DFT results

According to r2SCAN with a full core hole, an O atom (neighbours Ga at 1.83 Å (which has 4 O), Ga at 1.83 Å (4 O), Ga at 2.08 Å (5 O)) in amorphous oxide of Ga and Zn in the atomic ratio 1:2 (quenched structure 1, no defects, broadening of 1 eV, energy axis shifted so the ZnO peak matches experiment) (remark: not checked against measurements; a learned potential made the glass) has a peak cross-section of the O K-edge absorption (1st of 4 peaks) of 1.15 Mb, a peak cross-section of the O K-edge absorption (2nd of 4 peaks) of 0.70 Mb, a peak cross-section of the O K-edge absorption (3rd of 4 peaks) of 0.69 Mb and a peak cross-section of the O K-edge absorption (4th of 4 peaks) of 0.35 Mb.
At the GGA-PBEsol level, La,Ta-codoped polar orthorhombic ZrO2 (Pca2₁) with 6.25% La and 6.25% Ta on the cation sites ((001)-oriented film at -2% epitaxial strain, biaxial, one Zr28La2Ta2O64 special quasirandom structure, uniform switching through the t-phase) (remark: the same calculation in r2SCAN+rVV10 missed its lab check; real films switch at far lower fields) shows an intrinsic coercive field from the path's steepest slope (forward) of 7.3 MV/cm and an intrinsic coercive field from the path's steepest slope (backward) of 8.1 MV/cm.
According to r²SCAN, vanadium substituting for molybdenum in MoN [Pnma] has a Bader charge of V of 1.54 e, a magnetic moment of V of 0 μB, a relaxation volume of -2.7 Å³, a shortest V-N distance of 2.07 Å and a shortest V-Mo distance of 2.57 Å.
At the HSE06 ΔSCF on r2SCAN+rVV10 geometries level, a surface Ga atom (bonded to 3 N, and to C of the adsorbate; 0.1 Å above the adsorbate-free surface's top heavy atom) beside reacted AlMe2(OiPr) (split into C4H10AlO (on Ga and N) and CH3 (on Ga)) on clean GaN(10-10) (adsorbed at an areal density of 1.01/nm²) (remark: its lab check passed, but had no case like this; other products may be lower) shows a core-level Ga 2p3/2 binding-energy shift (relative to the substrate's own line) of -0.05 eV.
According to r2SCAN+rVV10, the band of the rock of CH3 bonded to Al (the higher in wavenumber of 2 such; 2 modes per cell) at the reacting site after the step O-H* + AlMe3 → O-AlMe2* + CH4 on a-InGaZnO4 with 6.9 surface OH sites per nm² (1.2 nm² surface cell) (remark: not checked against measurements; one small patch, and a learned potential made the glass; the product may have lower forms) has an infrared intensity (per cell, field normal to the surface) of 24 km/mol.
At the TASK on r2SCAN+rVV10 geometries level, a ferroelectric Pca2_1 ZrO2(001) film sandwiched between Mo(110) electrodes under short-circuit conditions (8 cation planes thick, bcc Mo strained to fit the film, abrupt single-domain model, polarization counted from cubic fluorite, with 1/2 F added for each outermost cation at its top interface) (remark: not checked against measurements; such voltages were far off in lab checks, mostly with the wrong sign) shows a built-in voltage (top electron barrier minus bottom, at zero displacement field) of 0.08 V.
According to r²SCAN, an O atom (bonded to 2 In and 1 Ga; 3.45 Å from the defect) at an O vacancy (charge +2; the missing O was bonded to 3 Ga; nearest metals Ga at 1.7 Å, Ga at 2.3 Å, Ga at 2.3 Å, Ga at 3.4 Å and Ga at 3.6 Å) in amorphous In-Ga-Zn oxide (In:Ga:Zn = 1:4:1) (remark: not checked against measurements; a learned potential made the glass; without the cell's charged background, about 0.2 eV higher per unit of positive charge; with the core hole its sign may differ) has an initial-state O 1s binding-energy shift (relative to its element's mean in the defect-free film) of -0.37 eV and an initial-state O 1s binding-energy shift (relative to the same atom without the defect) of -0.28 eV.
According to PBEsol ΔSCF on r2SCAN geometries, the (H_i–H_i) defect complex in zinc-blende ZnS [F-43m] (charge 0, atom: Zn with 4 S at 2.32 to 2.34 Å, 4.4 Å from the defect) (remark: such values missed their lab check, which had only other elements) has a core-level Zn 2p binding-energy shift (relative to the perfect crystal) of -0.03 eV.